Simulation summary

Within r²SCAN, V2PuNa3Se6 (space group C2/m) is found to have a band centre from the valence band top (filled shells, Se 4p) of -2.76 eV.
Hg2PuCl8 (space group P-1) was studied in r2SCAN+rVV10, where its band centre from the valence band top (filled shells, Cl 3p) equals -1.84 eV.